Formula; Method; Remark; Result
lone Mo adatom on an Ti-doped Mo(110) surface (1/4 of top-layer sites substituted); GGA-PBEsol; "not checked against measurements; the added element's arrangement is assumed"; surface migration energy by the hopping mechanism, easiest direction 1.136 eV
aqueous ligand substitution [Hf(OH)4(H2O)2] + H⁺ + Br⁻ → [HfBr(OH)3(H2O)2] + H2O; ωB97M-V/C-PCM//B3LYP-D4 with no outer waters and a literature proton hydration energy; not checked against measurements, and ωB97M-V/SMD's mean absolute error on binding constants is 8.1 log units; log Keq at 25 °C 2.7